Simulation summary

r2SCAN ΔSCF on r2SCAN+rVV10 geometries predicts that a surface Ti atom (bonded to 5 N, and to C of the adsorbate; level with the adsorbate-free surface's top heavy atom) beside intact adsorbed hexafluoroacetylacetone (enol) on pristine TiN(100) (surface coverage 0.86 nm⁻²) (remark: its lab check passed, but had no case like this; its calibration, in a metal, may not carry over; at best metastable, as a reacted form is lower) has a core-level Ti 2p3/2 binding energy (from the Fermi level, calibrated to one measured line) of 454.95 eV. PBEsol ΔSCF on r2SCAN+rVV10 geometries gives a Ti atom (in C9H21O6Ti; bonded to 3 O, and to 2 O of the surface) of the adsorbed product of the step O-Ti(OiPr)3* + O3 → O-Ti(OiPr)2(OCMe2-OOOH)* (earlier: Ti(OiPr)4 binds at O-H and loses OiPr as iPrOH) on anatase TiO2(001) hydroxylated to 4.7 terminal OH groups/nm² (surface coverage 0.78 nm⁻²) (remark: its lab check passed, but had no case like this; the real surface's full reconstruction is left out; its calibration, in a metal, may not carry over; the product may have lower forms; less sure for a transition metal in a compound) a core-level Ti 2p3/2 binding energy (from the vacuum level of the adsorbate-free surface, calibrated to one measured line) of 462.26 eV. r2SCAN ΔSCF predicts that a Ti atom (bonded to 1 O at 1.95 Å, 4 N at 2.04 to 2.26 Å and 1 C at 2.08 Å; bonded to the added C; in the electrode's outer plane) at C on N's site (in the electrode's outer plane) in a stack of m-phase HfO2(010) film between TiN(001) contacts with 3.7 added oxygen atoms per square nanometer (remark: atoms' shifts narrowly missed their lab check; one small model of the interface) has a core-level Ti 2p3/2 binding energy (from the Fermi level, calibrated to one measured line) of 455.77 eV and a core-level Ti 2p binding-energy shift (relative to the mean line inside the electrode without the defect) of 0.81 eV. r2SCAN ΔSCF on r2SCAN+rVV10 geometries predicts that a surface Ti atom (bonded to 8 Si, and to Cl of the adsorbate; 0.1 Å above the adsorbate-free surface's top heavy atom; one of 2 alike) beside reacted SiH2Cl2 (split into SiH2 (on Si and Ti) and 2 × Cl (on Ti)) on bare (001) surface of C54-TiSi2 (surface coverage 0.64 nm⁻²) (remark: its lab check passed, but had no case like this; the thin slab distorts; the surface is metastable, as it has a lower form; its calibration, in a metal, may not carry over; other products may be lower) has a core-level Ti 2p3/2 binding energy (from the Fermi level, calibrated to one measured line) of 454.24 eV. HSE06 ΔSCF on r2SCAN+rVV10 geometries gives a Ti atom (bonded to 4 O, and to O of the surface) of intact adsorbed Ti(OMe)4 on amorphous Al2O3 with 7.2 OH per nm² (coverage 0.90 per nm²) (remark: its lab check passed, but had no case like this; one small patch, and a learned potential made the glass; the surface is metastable, as it has a lower form; its calibration, in a metal, may not carry over; less sure, as electrons probably drifted into a level that the hole pulls down; less sure for a transition metal in a compound) a core-level Ti 2p3/2 binding energy (from the vacuum level of the adsorbate-free surface, calibrated to one measured line) of 463.24 eV. RPBE ΔSCF on r2SCAN+rVV10 geometries predicts that a Ti atom (in Cl3Ti; bonded to 3 Cl, and to Ru of the surface) of the adsorbed product of the step TiCl4 → TiCl3* + Cl* on uncovered (0001) face of ruthenium (surface coverage 0.99 nm⁻²) (remark: its lab check passed, but had no case like this; its calibration, in a metal, may not carry over; the product may have lower forms; less sure for a transition metal in a compound) has a core-level Ti 2p3/2 binding energy (from the Fermi level, calibrated to one measured line) of 454.55 eV.